compound	symmetry	system	theory	remark	result
tetragonal (P42/nmc) phase of Hf₀.₅Zr₀.₅O₂ doped with Be on 3.12% of cation sites, with 1.56% of the O sites vacant for charge compensation	-	film constrained in plane to the (001) net of the polar phase, biaxially strained by -2%, own lowest-energy orientation, alloy modeled by one Zr₁₆Hf₁₅BeO₆₃ SQS	HSE06 on r²SCAN+rVV10 geometries	not checked against measurements	calculated E_gap (counting any defect levels) 5.75 eV
wurtzite CdS	P63mc	interstitial Al	r²SCAN+rVV10 with HSE06 band edges	a lower state may be missing; the guest may have taken a host atom's site; a charge may not be stable	(2+/1+) thermodynamic transition level above the valence band edge 1.67 eV; (2+/1+) thermodynamic transition level below the conduction band edge 0.56 eV
AsO + Br⁺ + 2e⁻ channel in the electron ionization of gas-phase AsOBr	-	-	PBE0-D3(BJ)//ωB97X-D3(BJ)	not checked against measurements	thermochemical onset at 0 K 14.69 eV
cubic Mo	Im3̄m	Be substituting for Mo at the (112) coherent twin boundary	PBEsol on r²SCAN geometries	not checked against measurements; the reference site may not be converged	E_seg at the site nearest the fault plane, negative for binding 0.150 eV; ΔE_seg (most favorable site near the fault, negative = segregation favored) -0.149 eV
clean TiN(100)	-	reaction [C6H5S]* + Ru(EtCp)2 → EtCp* + [C6H5S]Ru(EtCp) (Ru(EtCp)2 = bis(ethylcyclopentadienyl)ruthenium) at a full inhibitor layer of benzenethiol (bound by PhSH → C6H5S* + ½ H2; 2.8 per nm²), A = 1.78 nm² per cell	rev-vdW-DF2//r²SCAN+rVV10	not checked against measurements	reaction energy including product desorption, relative to the separated reactants 2.59 eV
anatase TiO₂ supercell of 8 formula units with 2 In substituting for Ti and 2 Cl for O	-	single-domain Cm phase, lowest-energy configuration sampled, clamped at its stress-free lattice, 0 K, parent anatase axes ordered a ≤ b	r²SCAN+rVV10 with PBEsol's Born charges and ε∞	this method missed its lab check; the anatase cell is probably only metastable	mean zero-frequency dielectric permittivity ε(0) 16.6; ε_s along a 19.9; static permittivity ε_b 13.3; static permittivity ε_c 16.6
Ti atom at the Cu/Ta₂N coincidence interface with Cu(111) parallel to Ta-terminated trigonal Ta₂N(0001)	-	solute coverage 1 atom per 0.72 nm², 13:9 coincidence cell, 13.9° rotation, Ta₂N strained -1.2% and -1.2%	DFT-PBEsol	the same calculation in r2SCAN missed its lab check; an idealized interface, with no sites tried inside the Ta2N; the conductor would break within itself first	Rice-Wang embrittlement energy per solute atom, signed negative for embrittlers and positive for cohesion enhancers, solute ending up on the Cu fracture surface 0.14 eV
parallel bilayer of MoSi2N4 sliding from AbBcBbA BcCaCcB to AbBcBbA CaAbAaC stacking	-	atomic planes listed from the bottom, A/B/C for anions and a/b/c for cations	rev-vdW-DF2	not checked against measurements	lattice constant (fixed at the monolayer value) 2.903 Å; change in the electrostatic potential step (top vacuum minus bottom vacuum) -271.8 mV; switchable vertical polarization in 2D (half the absolute difference in areal dipole density between the two states) 1.203 pC/m; 2D elastic coefficient C11 for an individual layer 538.8 N/m; 2D elastic coefficient C12 for an individual layer 154.8 N/m
non-crystalline sp² BN	-	one He atom	r²SCAN on r²SCAN+rVV10 geometries	not checked against measurements; the glass is a bond-switching model	solution energy E_sol at the lowest-energy site (gas-phase reference, negative = bound, median over 5 simulation cells) 0.00 eV
•C≡Si3 defect near the Al₂O₃/4H-SiC(0001) interface	-	1.0 Å into the 4H-SiC from interface 2, the C face, (000-1), of 4H-SiC against Al2O3, total charge 0, reaction: among the atoms of C• + H2, a step that breaks C-H and Al-H and forms C-H, Al-H and Al-H	HISS	one path at one site in one model; a more direct path may be much lower; the dangling bond's spin starts on another atom; an end point may not be fully relaxed; more than one step, with one saddle converged; the path dips below its start; the same calculation in HSE06 missed its lab check	forward activation energy 0.13 eV
amorphous indium gallium zinc oxide with an atomic ratio of In:Ga:Zn = 3:1:2	-	O atom (neighbours In at 2.16 Å (which has 5 O), In at 2.16 Å (5 O), Ga at 2.17 Å (5 O), In at 2.24 Å (6 O)), undefected host, quenched structure no. 4, broadening width 1 eV, energies corrected to reproduce the experimental peak in ZnO	r²SCAN with half a core hole	such values missed their lab check; a learned potential made the glass	O K-edge XANES onset energy at σ = 0.25 Mb 530.70 eV; E_centroid (O K-edge XAS, 528–548 eV) 538.66 eV; O K-edge XANES peak energy (peak 1 of 3) 533.2 eV; O K-edge NEXAFS peak energy (2nd peak out of 3) 535.4 eV; photon energy at the 3rd of 3 O K-edge absorption maxima 539.6 eV
a single Co adatom on Co(0001) with In in a quarter of its top layer	-	-	transition-state theory on r²SCAN+rVV10 with RPBE's prefactor	not checked against measurements; the adatom is metastable, as it's lower once it enters or rearranges the surface; the added element's arrangement is assumed	single-path hopping rate in the most favourable direction at 25 °C 1.2 s⁻¹; single-path hopping rate in the most favourable direction at 100 °C 400 s⁻¹; single-path hopping rate in the most favourable direction at 250 °C 290000 s⁻¹; single-path hopping rate in the most favourable direction at 400 °C 1.1e+07 s⁻¹
zinc oxide ZnO	-	Mn(Zn) center, net spin moment: 3 μB for charge +2, 4 μB for charge +1	r²SCAN + one-dimensional multiphonon theory with HSE06 coupling	one charge would lose its carrier to a band; such values missed their lab check badly, and real capture can be far faster	σ_p(T = 300 K) for direct multiphonon capture of a hole at a defect of charge +1 1.3e-22 cm²
an isolated pair of neutral P and W atoms	-	lowest electronic state found, head-on collision, by centre-of-mass energy	scalar-relativistic ωB97M-V	not checked against measurements; lacks spin-orbit coupling, which matters here	distance of closest approach at 1 eV 1.678 Å; distance of closest approach at 3 eV 1.624 Å; distance of closest approach at 10 eV 1.495 Å; distance of closest approach at 30 eV 1.301 Å; distance of closest approach at 100 eV 1.041 Å; distance of closest approach at 300 eV 0.806 Å
AlN(0001), with NH2 on three in four of the top Al atoms and NH3 on the rest, carrying the product of N-H* + Ru(EtCp)2 → N-Ru(EtCp)* + EtCpH	-	reaction Ru(EtCp)* + H2 → RuH* + EtCpH, A = 1.00 nm² per cell	optB88-vdW//r²SCAN+rVV10	not checked against measurements; a structure isn't fully relaxed; the polar slab has an unscreened field; the precursor's own reaction is doubtful; the reference surface relaxed to a lower form	reaction energy including product desorption, relative to the separated reactants 3.50 eV; energy cost of desorbing the volatile by-product 2.51 eV
reaction Si2H6* → SiH3SiH2* + H* on Si-terminated CoSi2(111) precovered with 3.6 CO per nm²	-	in-plane cell area 1.12 nm²	optB88-vdW//rev-vdW-DF2	the same calculation in rev-vdW-DF2 missed its lab check on clean surfaces' barriers; the clean surface's value is doubtful; it binds differently on the clean surface	transition-state energy relative to that on the clean surface, both referenced to the gas phase 0.56 eV
CH₄ adsorbed on H-terminated Ge(100)-(2×1) with one H per dimer atom	-	molecularly adsorbed at 0.78 per nm²	r²SCAN+rVV10	-	total Bader charge summed over the adsorbate atoms, net of nuclear charge -0.02 e; vacuum energy level shift on adsorption -0.04 eV
the gas-phase dissociative electron attachment e⁻ + WFCl4 → WFCl3 + Cl⁻	-	-	B2GP-PLYP-D3(BJ)//ωB97X-D3(BJ)	not checked against measurements	thermochemical onset at 0 K -0.36 eV
reaction CF₂Br₂(g) + e⁻ → CF₂Br⁺(g) + Br⁻(g) + e⁻	-	-	r²SCAN-D4//ωB97X-D3(BJ)	not checked against measurements	thermochemical onset at 0 K 7.74 eV
gas-phase reaction Ti(OMe)4(NH2Me) → Ti(OMe)4 + MeNH2	-	-	a collision-limit estimate on ωB97M-V//PBE0-D3(BJ)	not checked against measurements	log10 of the upper limit to the high-pressure-limit rate constant (s⁻¹) at 200 °C 12.6
Ru	-	interstitial B (Bᵢ) diffusion, path: the lowest for long-range travel along one line	DFT-r2SCAN	-	migration energy ΔE_m 1.76 eV
amorphous indium gallium zinc oxide with an atomic ratio of In:Ga:Zn = 10:1:1	-	In atom (bonded to 5 O; 3.62 Å from the defect) at an O vacancy holding one H (charge -1; as H on metal; the missing O was bonded to 2 In and 1 Ga; nearest metals Ga at 2.0 Å, In at 2.7 Å, In at 3.0 Å, In at 3.1 Å and In at 3.4 Å)	DFT-r2SCAN	such values missed their lab check, which had only other elements; a learned potential made the glass; it may ionize in a larger cell; metals trap two of the electrons, and in HSE06 such forms are almost never as stable as charge +1; includes a lasting rearrangement of the glass	¹¹⁵In quadrupolar coupling constant C_Q 157 MHz; EFG tensor asymmetry 0.50
oxygen vacancy (V_O) close to the interface between amorphous Al₂O₃ and amorphous InGa₃Zn₂O₈	-	1.2 Å into the amorphous Al2O3 from interface 1, total charge 0, reaction: the O vacancy + H2 → 2 H on its cations	DFT-HSE06	one path at one site in one model; the products have a lower arrangement; not checked against measurements	final-state energy relative to the isolated neutral site and gas-phase H₂ 0.41 eV
bare W(110) slab	-	reaction MoCp2H2 → MoH(C5H5)2* + H* (MoCp2H2 = bis(cyclopentadienyl)dihydridomolybdenum) at a full inhibitor layer of acetic acid (bound by AcOH → C2H3O2* + ½ H2; 7.4 per nm²), less one molecule per cell,, A = 1.48 nm² per cell	rev-vdW-DF2//r²SCAN+rVV10	not checked against measurements; from a constrained structure, not a true saddle; its electronic state is in doubt; the inhibitors move aside, over an unknown barrier	energy of the transition state with respect to the separated reactants 3.11 eV; transition-state energy relative to the adsorbed state 3.48 eV; shift of the transition-state energy by the inhibitor, inhibited less uninhibited surface, each at its best site 7.59 eV